Calculated properties

crystal	system	theory	remark	result
unsaturated Si bond on an Si atom bonded to one Ge, one O and one Si near the interface of HfO2/SiO2 on Si0.75Ge0.25(001) with the in-plane lattice constant of Si	0.6 Å into the Si0.75Ge0.25 from interface 1, the upper (001) face of Si0.75Ge0.25 against SiO2, total charge 0, reaction: Si-H → bare Si + H in a nearby bond	HISS	one path at one site in one model; the same calculation in HSE06 missed its lab check	Ea (forward) 3.48 eV; reverse reaction barrier 0.95 eV; reaction energy ΔEr (EFS − EIS) 2.53 eV
elementary step CHCC* → CH* + C2* on CoSi(100) with mixed Co/Si termination	-	harmonic transition-state theory on rev-vdW-DF2	this method missed its lab check on barriers	log10 of the forward rate constant in s⁻¹ at 200 °C -3.5; log10 of the forward rate constant in s⁻¹ at 300 °C -0.6; log10 of the forward rate constant in s⁻¹ at 400 °C 1.5; base-10 logarithm of the per-site reverse rate constant in s⁻¹ at 300 °C and unit coverages 3.7
low-density amorphous InGaZnO4 (5.24 g/cm³)	In atom (with a share of the trapped electrons; neighbours O at 2.09, 2.10, 2.30 and 2.31 Å; nearest metal In at 2.74 Å; 2.71 Å from the defect) at interstitial H (charge -1; as a hydroxyl; nearest metals Zn at 2.5 Å, In at 2.7 Å, In at 2.7 Å, Zn at 3.1 Å and In at 3.3 Å)	LAK on r2SCAN geometries	such values missed their lab check, which had only other elements; a learned potential made the glass; it may ionize in a larger cell; metals trap two of the electrons, and in HSE06 such forms are almost never as stable as charge +1; includes a lasting rearrangement of the glass	C_Q(¹¹⁵In) -313 MHz; electric field gradient asymmetry parameter 0.61
clean W(110)	TiCl4 adsorbed, 1.13 nm² surface unit cell, gas-phase pressure of 10 Pa	transition-state theory on r2SCAN+rVV10	-	log10 of the equilibrium site occupancy (fraction of sites) by the intact molecule at 250 °C, neglecting reactions 0.0
gas-phase reaction PHCl2 → PCl2 + H	-	a collision-limit estimate on ωB97M-V//PBE0-D3(BJ)	not checked against measurements	log10(k∞,max/s⁻¹) at 200 °C -17.1; log10(k∞,max/s⁻¹) at 300 °C -11.2; log10(k∞,max/s⁻¹) at 400 °C -7.1
bare C54-phase TiSi2(001)	surface Ti atom (bonded to 8 Si, and to 5 C of the adsorbate; 0.5 Å above the adsorbate-free surface's top heavy atom) beside intact adsorbed CoCp2, adsorbed at a surface density of 0.64 × 10¹⁴ per cm²	r2SCAN on r2SCAN+rVV10 geometries	the thin slab distorts; the surface is metastable, as it has a lower form; partly dissociated, with a bond stretched by over 18%	Bader charge on Ti in the ground state 1.42 e; QTAIM charge of Ti in the presence of the core hole, including the hole's charge 1.03 e
gaseous molybdenum hexafluoride (MoF6)	F atom (bonded to Mo; one of 6 alike), single molecule in vacuum	r2SCAN on r2SCAN+rVV10 geometries	-	Bader charge on F in the ground state -0.54 e; QTAIM charge of F in the presence of the core hole, including the hole's charge 0.07 e
dissociation of adsorbed RhCl3 into adsorbed RhCl2 and an adsorbed Cl atom on Si-terminated MnP-type RhSi(011) (axes b < a < c)	-	harmonic transition-state theory on rev-vdW-DF2	this method missed its lab check on barriers; the barrier may be too low, as DFT didn't follow the whole path; it probably has a faster way to split	log10 of the forward rate constant in s⁻¹ at 200 °C 8.8; log10 of the forward rate constant in s⁻¹ at 300 °C 9.6; log10 of the forward rate constant in s⁻¹ at 400 °C 10.1; base-10 logarithm of the per-site reverse rate constant in s⁻¹ at 300 °C and unit coverages 1.9; common logarithm of the reaction probability per molecule striking the surface from the gas at 300 °C 0.0